(101) surface of α-cristobalite SiO2 with 4.9 Q³ silanols per nm², reaction O-B(OiPr)2* + H2O → O-B(OH)(OiPr)* + iPrOH (co-reactant's ligand exchange; following O-H* + B(OiPr)3 → O-B(OiPr)2* + iPrOH; the grafted B is bonded to one O of the surface), 1.63 nm² cell by r²SCAN+rVV10 (remark: this method missed its lab check on barriers) -> ΔE‡ relative to the adsorbed reactants 0.71 eV, TS energy relative to isolated reactants 0.04 eV, reverse activation energy relative to the adsorbed products 0.45 eV, overall barrier for reaction and desorption, taken as the largest uphill energy difference from any earlier to any later state 1.21 eV
amorphous Si3N4 with 4.3 F and 4.3 NH per nm², etch step (*N)SiF3 + Cl(g) → *N• + SiClF3(g) (Cl• breaking the last Si-N back bond, from the Si side; once the site has reacted with 2 HF), at a site where one Si atom starts bonded to F at 1.57, F at 1.58, F at 1.58, N at 1.67 Å, 1.16 nm² cell by HSE06-D3(BJ)//r²SCAN+rVV10 (remark: this method missed its lab check on barriers; a higher saddle may lie on the way; its edge-sharing tetrahedra may be unusually reactive; one patch of a glass that a learned potential made; one site of one small amorphous model; semilocal DFT tends to lower or remove radicals' barriers; the surface is metastable, as it has a lower form) -> reaction barrier with respect to the adsorbed reactant 1.21 eV, effective barrier including desorption, defined as the largest rise from any state to a later state 1.67 eV
(100) face of germanium in the 2×1 reconstruction, with each dimer passivated by one OH and one H and OH confined to one side of the row, etch step (*Ge)2(*GeH)Ge(OH) + HF(g) → (*Ge)2GeF(OH) + *GeH2 (HF breaking the Ge-Ge dimer bond), at the Ge that starts bonded to O at 1.80, Ge at 2.44, Ge at 2.45 and Ge at 2.51 Å, whose 2.51 Å bond breaks, 1.28 nm² cell by rev-vdW-DF2//r²SCAN+rVV10 (remark: r2SCAN+rVV10 missed its lab check on barriers) -> reaction barrier measured from the adsorbed initial state 1.60 eV, TS energy relative to isolated reactants 0.81 eV, backward barrier 1.27 eV
Si(100)-(2×1):F with one F per dimer atom, etch step (*Si)2(*SiF)SiF + Cl2(g) → (*Si)2SiClF + *SiClF (Cl2 breaking the Si-Si dimer bond), 1.18 nm² cell by HSE06-D3(BJ)//r²SCAN+rVV10 with a ωB97M-V cluster correction (remark: r2SCAN+rVV10 missed its lab check on barriers; a lower path may exist; for an etchant aimed at that atom, though a free one may go elsewhere) -> reaction barrier measured from the adsorbed initial state 0.80 eV, TS energy relative to isolated reactants 0.60 eV, largest energy rise from any state to a later one on the reaction profile (overall barrier) 0.80 eV